Calculated properties

Q: What does PBEsol give for HfTiCSi in Pmn21?
A: The E_form is -0.56 eV per atom.

Q: What does HSE06 give for RbNaAg2Se2Te4 in C2 (remark: doubtful)?
A: The electron band mass is 0.26 m_e.

Q: What does HSE06 give for Ga2SbB2P5 in Cm, no. 8 (on the lattice of Ga2AlB2P5)?
A: The density of states N(E) averaged over approximately E_F ± 0.2 eV is 0.195 states/eV per atom.

Task: estimate the TM result for MgHg2Te3 in Cmc2_1, no. 36.
Answer: harmonic average of the effective mass of holes over crystal directions 0.191 m_e

Task: estimate the r²SCAN+rVV10 result for Zr6N2O in P-31m, no. 162.
Answer: atomic volume 16.2 Å³ per atom

Q: What does r2SCAN give for CdPt5P in P4/mmm?
A: The lattice constant a is 3.935 Å, the cell parameter along the c axis is 7.101 Å, the density is 16.90 g/cm^3 and the mean NN distance is 2.531 Å.

Task: estimate the r2SCAN result for Zr6InGa2N3 in C2/m, no. 12.
Answer: density of states N(E) averaged over approximately E_F ± 0.4 eV 0.382 states/eV per atom

Task: estimate the SevenNet-l3i5 (machine-learned potential) result for Mg4ZnSe5 in R3m, no. 160 (remark: without LO-TO splitting).
Answer: maximum zone-center phonon frequency (no LO-TO splitting) 309 cm-1

Task: estimate the SevenNet-0 (machine-learned potential) result for HfNb2WN4 in Pmm2, no. 25 (remark: without LO-TO splitting).
Answer: maximum zone-center phonon frequency (no LO-TO splitting) 550 cm-1

Q: What does MACE-MPA-0 (machine-learned potential) give for CuGaAl in F-43m, no. 216 (remark: without LO-TO splitting)?
A: The maximum zone-center phonon frequency (no LO-TO splitting) is 224 cm-1.

Q: What does optB86b-vdW give for Sc4InGaN6 in P2/m?
A: The computed lowest direct bandgap is 1.043 eV.

Q: What does LDA give for MgAl2Se2S2 in P2?
A: The electron band mass is 0.40 m_e.

Q: What does r2SCAN give for AlB2N3 in I-4m2, no. 119 (-0.5% biaxial strain in the (001) plane)?
A: The ε_⊥ (normal to the (001) plane) is 0.274 %.

Q: What does r2SCAN give for Mg3Cu3In in R-3m, no. 166 (on the lattice of Mg3Rh3In) (remark: doubtful)?
A: The density of states N(E) averaged over approximately E_F ± 0.2 eV is 0.302 states/eV per atom.

Task: estimate the r2SCAN result for Cd2Ge2AsP3 in C2.
Answer: atomic volume 23.1 Å³ per atom

Q: What does r²SCAN+SOC give for Be3Hg2SSe4 in R3m?
A: The atomic volume is 20.9 Å³ per atom.

Task: estimate the PBEsol result for SrCuAgGeS3Se in P1.
Answer: E_form -0.75 eV per atom

Task: estimate the r2SCAN result for Nb6SnBi in Pm-3.
Answer: density of states N(E) averaged over approximately E_F ± 0.2 eV 1.143 states/eV per atom

Q: What does r2SCAN give for Sr3Al2As4 in C2/c, no. 15?
A: The lattice constant a is 13.55 Å, the lattice parameter b is 10.47 Å, the cell parameter along the c axis is 6.851 Å, the density is 4.213 g/cm^3, the mean NN distance is 2.679 Å and the conventional-cell β is 90.66 deg.
Experiment gives it a density of 4.259 g/cm³ (monoclinic, 200 K, from X-ray cell).

Q: What does r2SCAN give for Zr2RuRh in Fm-3m, no. 225?
A: The density is 9.185 g/cm^3, the mean NN distance is 2.831 Å, the lattice constant a is 6.538 Å and the average Zr-site bond length (8 nearest neighbors) is 2.831 Å.

Q: What does HSE06 give for niobium gallium carbide MAX phase in P6_3/mmc, no. 194 (-1.5% biaxial strain in the (0001) plane)?
A: The atomic volume is 14.0 Å³ per atom.

Q: What does PBEsol give for BaGa2Sn3 in P6/mmm, no. 191?
A: The atomic volume is 27.4 Å³ per atom.

Task: estimate the MACE-MPA-0+D3(BJ) (machine-learned potential) result for Ge2N2O in Imm2, no. 44 (+0.8% biaxial strain in the (001) plane).
Answer: energy relative to the unstrained structure 1.037 meV/atom and mean in-plane stress σ_∥ (positive = tensile) 1.515 GPa

Task: estimate the revTPSS result for stannite copper cadmium germanium sulfide.
Answer: computed lowest direct bandgap 0.522 eV
Experimentally, Cu2CdGeS4 (orthorhombic, Pmn21) has a band gap of 2.05 eV.

Task: estimate the HSE06 result for YZrSb in P4/nmm.
Answer: c33 170.1 GPa, c44 49.15 GPa and ν_VRH 0.286

Task: estimate the r2SCAN result for ScVO4 (scandium vanadate) in P2/c, no. 13 (-1.6% uniaxial strain along [010]).
Answer: lattice constant a 4.763 Å, lattice parameter b 5.165 Å, cell parameter along the c axis 4.969 Å, density 4.380 g/cm^3, mean NN distance 1.826 Å and shortest Sc–neighbor distance in the first coordination shell 2.108 Å
Experiment gives unstrained ScVO4 (I41/amd) a density of 3600 kg/m³.

Q: What does r²SCAN+D3(BJ)-ATM+SOC give for Ca4BiTe2Br in I4/mmm, no. 139 (at 2 GPa)?
A: The atomic volume is 30.1 Å³ per atom.

Task: estimate the rSCAN result for Be2TeO in Cm, no. 8.
Answer: computed VBM–CBM gap 2.46 eV

Q: What does r²SCANh give for Au2TiF6 in P-31m, no. 162 (on the lattice of Ag2TiF6)?
A: The computed VBM–CBM gap is 1.84 eV.

Q: What does HISS give for TaAg2 in Cmcm?
A: The computed VBM–CBM gap is 0.00 eV.

Task: estimate the LDA result for HfNbPd in P4/nmm, no. 129 (remark: doubtful: it includes the strain energy of another functional's geometry).
Answer: E_form -0.44 eV per atom

Task: estimate the HSE06 result for CaFe2Al3 in P4/mmm, no. 123 (on the lattice of CaRu2Al3).
Answer: computed VBM–CBM gap 0.00 eV